Calculated properties

compound; space group; system; functional; remark; result
Ni2Si; Pnma; Si vacancy; r2SCAN + transition-state theory with r2SCAN vibrations; "this method missed its lab check on diffusion in compounds; a lower path may exist"; lg D of the migrating defect in the [001] direction (c axis), D in cm² s⁻¹, 300 °C -22.1
Ni5Al3; #65; native Al interstitial, with lattice parameters ordered a < b; RPBE + transition-state theory with r2SCAN vibrations; "the same calculation in r2SCAN missed its lab check on diffusion in compounds; its lowest form is Al on Ni's site plus Ni interstitial; a lower path may exist"; lg D of the migrating defect in the [100] direction (a axis), D in cm² s⁻¹, 300 °C -8.7
PdSi; #62; native Pd interstitial; r2SCAN + transition-state theory with r2SCAN vibrations; this method missed its lab check on diffusion in compounds; log10 Dd ∥ b (defect diffusivity in cm²/s, T = 300 °C) -13.8
silicon adatom on a (210)-oriented, Si-terminated surface of CsCl-structure RuSi; -; ideal bulk truncation, energetically most favorable termination; PBEsol + transition-state theory with r2SCAN vibrations; "the same calculation in r2SCAN missed its lab check on pure metals' adatoms; this ideal face wouldn't be stable in equilibrium"; log10 of the defect diffusivity along [001] in cm²/s at 300 °C -10.2
CoSi; #198; native Si interstitial; r2SCAN + transition-state theory with r2SCAN vibrations; "this method missed its lab check on diffusion in compounds; its lowest form is Si on Co's site plus Co interstitial"; log10(D_defect / cm² s⁻¹) at 300 °C -7.9
the Zr vacancy on Si-terminated CrB-type ZrSi(010); -; ideal cut, lowest-energy termination; r2SCAN + transition-state theory with r2SCAN vibrations; "this method missed its lab check on pure metals' adatoms; uses lower magnetic states in which it wasn't relaxed"; "log10 of the defect diffusivity along [001] in cm²/s at 300 °C -25.5; lg(δD) for surface mass transport parallel to [001], δD in cm³/s, T = 100 °C, stoichiometric crystal -73.8; lg(δD) for surface mass transport parallel to [001], δD in cm³/s, T = 300 °C, stoichiometric crystal -50.7; lg(δD) for surface mass transport parallel to [001], δD in cm³/s, T = 400 °C, stoichiometric crystal -44.4"
the Si vacancy on Si/Zr-terminated C49 ZrSi2(001); -; ideal cut; RPBE + transition-state theory with r2SCAN vibrations; "the same calculation in r2SCAN missed its lab check on pure metals' adatoms; a lower path may exist; this ideal face wouldn't be stable in equilibrium"; "log10 of the defect diffusion coefficient in cm²/s at 300 °C perpendicular to [100] -20.9; base-10 logarithm of the surface mass-transport coefficient δD in cm³ s⁻¹ across [100] at 100 °C, stoichiometric material -51.2; base-10 logarithm of the surface mass-transport coefficient δD in cm³ s⁻¹ across [100] at 300 °C, stoichiometric material -36.4; base-10 logarithm of the surface mass-transport coefficient δD in cm³ s⁻¹ across [100] at 400 °C, stoichiometric material -32.2"
Pd2Si; #189; Pd vacancy; PBEsol + transition-state theory with r2SCAN vibrations; "the same calculation in r2SCAN missed its lab check on diffusion in compounds; the vibrations may not be converged with the k-points; the crystal distorts easily, so it may depend on the cell; may be far off, as the crystal is nearly unstable; an unusually small prefactor, for which the harmonic approximation is untested"; base-10 logarithm of the point-defect diffusivity (cm²/s) at 300 °C for migration within the basal plane -15.0
RuAl; Pm-3m; Al on Ru's site paired with one Ru vacancy; r2SCAN + transition-state theory with r2SCAN vibrations; "this method missed its lab check on diffusion in compounds; uses lower magnetic states in which it wasn't relaxed"; log10(D_defect / cm² s⁻¹) at 300 °C -23.4
Sc atom adsorbed on the mixed Sc–Si termination of CrB-type ScSi(001); -; bulk-truncated surface; r2SCAN + transition-state theory with r2SCAN vibrations; "this method missed its lab check on pure metals' adatoms; may include the magnetism of the slab's underside; uses lower magnetic states in which it wasn't relaxed"; "log10 of the defect diffusivity along [100] in cm²/s at 300 °C -13.0; lg(δD) for surface mass transport parallel to [100], δD in cm³/s, T = 100 °C, stoichiometric crystal -47.7; lg(δD) for surface mass transport parallel to [100], δD in cm³/s, T = 300 °C, stoichiometric crystal -34.3; lg(δD) for surface mass transport parallel to [100], δD in cm³/s, T = 400 °C, stoichiometric crystal -30.6"
ZrAl; Cmcm; Al vacancy; r2SCAN + transition-state theory with r2SCAN vibrations; "this method missed its lab check on diffusion in compounds; uses lower magnetic states in which it wasn't relaxed"; lg D of the migrating defect in the [001] direction (c axis), D in cm² s⁻¹, 300 °C -12.0
Ta2Si; #140; Si_Ta-V_Ta pair; PBEsol + transition-state theory with r2SCAN vibrations; "the same calculation in r2SCAN missed its lab check on diffusion in compounds; a lower path may exist"; lg D of the migrating defect in the [001] direction (c axis), D in cm² s⁻¹, 300 °C -30.1
V_Os at the Al-terminated (111) surface of CsCl-type OsAl; -; ideal bulk truncation, energetically most favorable termination; RPBE + transition-state theory with r2SCAN vibrations; "the same calculation in r2SCAN missed its lab check on pure metals' adatoms; may depend on the cell's size; this ideal face wouldn't be stable in equilibrium; uses lower magnetic states in which it wasn't relaxed"; log10 D_defect (cm²/s) at 300 °C -20.5
V_Al at the Al/Cu-terminated C2/m CuAl(100) surface; -; lowest-energy termination of the ideal cut, indices refer to the β = 125° cell; r2SCAN + transition-state theory with r2SCAN vibrations; "this method missed its lab check on pure metals' adatoms; its lowest form is Al vacancy plus Cu vacancy plus Cu adatom; this ideal face wouldn't be stable in equilibrium"; "log10 of the defect diffusivity along [0-10] in cm²/s at 300 °C -10.1; lg(δD) for surface mass transport parallel to [0-10], δD in cm³/s, T = 100 °C, stoichiometric crystal -32.4; lg(δD) for surface mass transport parallel to [0-10], δD in cm³/s, T = 300 °C, stoichiometric crystal -24.3; lg(δD) for surface mass transport parallel to [0-10], δD in cm³/s, T = 400 °C, stoichiometric crystal -22.1"
LaSi2; #141; La_Si-V_Si pair; r2SCAN + transition-state theory with r2SCAN vibrations; "this method missed its lab check on diffusion in compounds; uses lower magnetic states in which it wasn't relaxed"; lg D of the migrating defect in the [001] direction (c axis), D in cm² s⁻¹, 300 °C -23.1
Hf vacancy on Si-terminated C49 HfSi2(021); -; bulk-truncated surface; PBEsol + transition-state theory with r2SCAN vibrations; "the same calculation in r2SCAN missed its lab check on pure metals' adatoms; its lowest form is Si vacancy plus Hf vacancy plus Si adatom; a lower path may exist; a lower form of the defect may exist; another, rearranged cut of this plane is lower; this ideal face wouldn't be stable in equilibrium"; "log10 of the defect diffusivity along [100] in cm²/s at 300 °C -27.1; lg(δD) for surface mass transport parallel to [100], δD in cm³/s, T = 100 °C, stoichiometric crystal -63.1; lg(δD) for surface mass transport parallel to [100], δD in cm³/s, T = 300 °C, stoichiometric crystal -44.0; lg(δD) for surface mass transport parallel to [100], δD in cm³/s, T = 400 °C, stoichiometric crystal -38.7"
the Al adatom on Lu-terminated C15 Al2Lu(100); -; ideal cut, lowest-energy termination; r2SCAN + transition-state theory with r2SCAN vibrations; "this method missed its lab check on pure metals' adatoms; uses lower magnetic states in which it wasn't relaxed; this ideal face wouldn't be stable in equilibrium"; common logarithm of the diffusion constant of an individual defect in cm² s⁻¹ at 300 °C along the slower of two perpendicular surface axes -10.6
Al3Ir; #194; aluminum–iridium divacancy; RPBE + transition-state theory with r2SCAN vibrations; "the same calculation in r2SCAN missed its lab check on diffusion in compounds; a lower path may exist; may not be converged with the cell's size; the crystal distorts easily, so it may depend on the cell"; lg D of the migrating defect in the [001] direction (c axis), D in cm² s⁻¹, 300 °C -25.9
Al3Y; #194; native Y interstitial; r2SCAN + transition-state theory with r2SCAN vibrations; "this method missed its lab check on diffusion in compounds; a lower path may exist"; lg D of the migrating defect in the [001] direction (c axis), D in cm² s⁻¹, 300 °C -15.2
Si vacancy on the Si termination of C40-phase NbSi2(10-10); -; surface atoms displaced to the lowest-energy structure found in the as-cut cell; r2SCAN + transition-state theory with r2SCAN vibrations; this method missed its lab check on pure metals' adatoms; "log10 of the defect diffusivity along [010] in cm²/s at 300 °C -10.1; lg(δD) for surface mass transport parallel to [010], δD in cm³/s, T = 100 °C, stoichiometric crystal -27.7; lg(δD) for surface mass transport parallel to [010], δD in cm³/s, T = 300 °C, stoichiometric crystal -21.4; lg(δD) for surface mass transport parallel to [010], δD in cm³/s, T = 400 °C, stoichiometric crystal -19.7"
HfSi; Pnma; interstitial Si; PBEsol + transition-state theory with r2SCAN vibrations; the same calculation in r2SCAN missed its lab check on diffusion in compounds; lg D of the migrating defect in the [001] direction (c axis), D in cm² s⁻¹, 300 °C -16.4
HfAl; #63; native Al interstitial; PBEsol + transition-state theory with r2SCAN vibrations; the same calculation in r2SCAN missed its lab check on diffusion in compounds; lg D of the migrating defect in the [001] direction (c axis), D in cm² s⁻¹, 300 °C -13.7
lone aluminum atom adsorbed on the (311) plane of its own fcc crystal (Al); -; bulk-truncated surface; r2SCAN + transition-state theory with r2SCAN vibrations; "this method missed its lab check; a lower path may exist; no saddle was resolved above the path's highest minimum; the saddle point is unconfirmed"; "log10 of the defect diffusion coefficient in cm²/s at 300 °C perpendicular to [0-11] -8.6; lg(δD_s) for surface mass transport across [0-11] (δD_s in cm³/s, 100 °C) -23.4; lg(δD_s) for surface mass transport across [0-11] (δD_s in cm³/s, 300 °C) -18.5; lg(δD_s) for surface mass transport across [0-11] (δD_s in cm³/s, 400 °C) -17.2"
Cu2Al3; #164; Al vacancy; PBEsol + transition-state theory with r2SCAN vibrations; "the same calculation in r2SCAN missed its lab check on diffusion in compounds; its lowest form is Cu vacancy plus Cu on Al's site"; base-10 logarithm of the point-defect diffusivity (cm²/s) at 300 °C for migration within the basal plane -10.5